Simulation summary

* rutile magnesium fluoride (#136), O_F, 6.25% O: r2SCAN calculated highest occupied to lowest unoccupied eigenvalue gap 2.602 eV